DFT results

At the GAM level, La5Cu4Zn in P4/mmm (remark: doubtful: it includes the strain energy of another functional's geometry) shows a formation energy of -0.06 eV per atom.
At the SevenNet-l3i5 (machine-learned potential) level, PdPtGe in P3m1 (remark: doubtful: it relaxed to a cell whose proportions differ from the given one's by over 8%) shows a G_H of 17.87 GPa, a Hill-averaged Young's modulus of 50.84 GPa, a single-crystal elastic constant C11 of 194.8 GPa, a single-crystal elastic constant C12 of 164.2 GPa, a single-crystal elastic constant C13 of 108.1 GPa and a single-crystal elastic constant C33 of 88.85 GPa.
At the mBEEF level, Ta4NiPt in I422 shows a density of states N(E) averaged over approximately E_F ± 0.4 eV of 0.768 states/eV per atom and an E_mix (ref. Ta2Ni and Ta2Pt, both I4/mcm) of -8.281 meV atom⁻¹.
According to TASK, Co_Zn (site 2 of 2) in 4H-ZnS (1 in 16) has a total spin moment per cell of 3 μB and a largest single-site spin moment (m_max) of 2.500 μB.
At the r2SCAN level, RuCo2Ag(11-20) surface in P3m1 (3.9 Å film) shows a γ_surf of 1.92 J/m^2.
According to LDA, Ge substituting for Ga in BaZn3Ga4 in P4/mmm (1 in 16) has a density of states N(E) averaged over approximately E_F ± 0.4 eV of 0.359 states/eV per atom.
At the HSE06 level, YTlSeTe(11-20) surface in P-6m2 (10.5 Å film) shows a calculated minimum direct band gap of 2.032 eV.
According to PBEsol, Sc4TlIn3Se8 in R-3m has a bulk modulus K of 48 GPa.
According to PBEsol, GaB2P3 in Imm2 has a direction-averaged hole mass m_h (harmonic mean) of 0.276 mₑ, a G_H of 104.1 GPa, a Hill-averaged Young's modulus of 247.6 GPa, a VRH Poisson's ratio of 0.190 and a theoretical Vickers hardness (H_v, empirical model) of 15.71 GPa.
According to PBEsol, NbMoCo4 in P-6m2 (remark: doubtful: the cells may be in different spin or electronic states, so their differences needn't come from the stated change) has a density of states N(E) averaged over approximately E_F ± 0.4 eV of 1.539 states/eV per atom.
According to HSE06, neutral V_Mo in ScMo2Al4 in I4/mmm (28-atom cell, from the pure elements) (remark: doubtful: it includes the strain energy of another functional's geometry) has a defect formation energy of 2.23 eV.
According to MACE-MPA-0 (machine-learned potential), ordered GeHf0.5Ti0.5O3 in R3m (remark: without LO-TO splitting) has a highest optical phonon frequency at Γ of 725 cm^-1.
According to PBEsol, La substituting for Ba in Ba2BiTaO6 in R-3 (1 in 8) has a total spin moment per cell of 1 μB and a largest single-site spin moment (m_max) of 0.144 μB.
At the HSE06 level, Br_At (2-fold site) in a sheet of LaAt3 (1 in 24) shows an electron affinity of 3.39 eV.
According to HISS, YGe in C2/c has a density of states N(E) averaged over approximately E_F ± 0.4 eV of 0.490 states/eV per atom.
At the MACE-MPA-0 (machine-learned potential) level, Sn_Sb (site 1 of 2) in ordered GaP0.25As0.5Sb0.25 in P3m1 (1 in 6) shows an energy of substitution of 0.52 eV.
At the LAK level, Ba_K in K2LiAlH6 in Fm-3m (1 in 8) (remark: doubtful) shows an energy of substitution of 0.46 eV.
At the HISS level, Ti3Ga(100) surface in Pmmn (4.6 Å film) shows a vacuum work function of 4.56 eV.
At the HSE06 level, YZnAsO(11-20) surface in R-3m (5.9 Å film) shows a mean nearest-neighbour (NN) spacing of 2.312 Å, a height difference between the highest and lowest nuclei in the film of 4.568 Å and a minimum distance between any two atoms of 2.130 Å.
At the LDA level, YIrGe(010) surface in Pnma (8.5 Å film) shows a density of states N(E) averaged over approximately E_F ± 0.2 eV of 0.544 states/eV per atom.
At the LDA level, Ti2W5 in R-3m shows a density of states N(E) averaged over approximately E_F ± 0.4 eV of 0.792 states/eV per atom.
At the r2SCAN+SOC level, Cd_Ga in Hf4ZnGa in P4/mcc (1 in 4) (remark: doubtful: it includes the strain energy of another functional's geometry) shows an energy of substitution of 1.95 eV.
At the SOGGA level, Pd substituting for Ta in LaTaO4 in Cmc21 (12.5% Pd) (remark: doubtful: the cells may be in different spin or electronic states, so their differences needn't come from the stated change) shows a largest single-site spin moment (m_max) of 0.427 μB.
At the N12 level, a 2D sheet of AlGeTe3 shows a vacuum work function of 4.82 eV.